Computed values

Within r2SCAN, LaNi₃Si₂ (P6₃/mmc) is found to have an average La Bader charge of 1.47 e, an average Ni Bader charge of -0.45 e and an average Si Bader charge of -0.06 e.

Rb₂SnI₂Br₂ (I4/mmm) was studied in r2SCAN + spin-orbit coupling, where its spin-splitting energy ΔE (VB) equals 0.00 meV, its spin-splitting parameter α of the valence band equals 0.00 eV Å, its energy separation of the spin-split conduction bands equals 0.00 meV and its spin-splitting parameter α of the conduction band equals 0.00 eV Å.

WMo2S6 (P-6m2) was studied in r2SCAN+rVV10, where its electron effective mass mn* (density of states) equals 2.7 m₀, its CB effective density of states at 300 K equals 1.1e+20 per cm³, its energy separation to the next conduction band equals 0.00 eV, its hole effective mass mh* equals 0.98 m₀, its density-of-states mass md* for holes equals 0.92 m₀ and its NV (300 K) equals 2.2e+19 per cm³.

La₃YMg (C2/m) was studied in r2SCAN, where its elastic constant C44 equals 27.9 GPa, its elastic constant C55 equals 21.9 GPa, its elastic constant C66 equals 22.7 GPa, its elastic constant C15 equals -5.4 GPa, its elastic constant C25 equals -1.4 GPa and its elastic constant C35 equals 7.0 GPa.